Computed values

Within DFT (r2SCAN), Ti4InPN2 (space group #187) is found to have a modulus of rigidity (G) of 114 GPa, a modulus of elasticity of 280 GPa, a transverse contraction ratio of 0.23, a crystallographic density Dx of 5.72 g/cm3, a K of 171 GPa and a universal elastic anisotropy index of 0.05.
Within DFT (r2SCAN), Sc2Mn3Si (space group #194) is found to have a modulus of rigidity (G) of 71.3 GPa, a modulus of elasticity of 164 GPa, a transverse contraction ratio of 0.15, a crystallographic density Dx of 4.86 g/cm3, a K of 78.1 GPa and a universal elastic anisotropy index of 0.01.
LaIr4B4 (space group P42/n) was studied in DFT (r2SCAN), where its modulus of rigidity (G) equals 92.0 GPa, its modulus of elasticity equals 245 GPa, its transverse contraction ratio equals 0.33, its crystallographic density Dx equals 13.4 g/cm3, its K equals 241 GPa and its universal elastic anisotropy index equals 0.13.
Within DFT (r2SCAN), CaAg2Sn (space group #59) is found to have a modulus of rigidity (G) of 17.6 GPa, a modulus of elasticity of 45.8 GPa, a transverse contraction ratio of 0.30, a crystallographic density Dx of 6.85 g/cm3, a K of 29.0 GPa and a universal elastic anisotropy index of 4.9.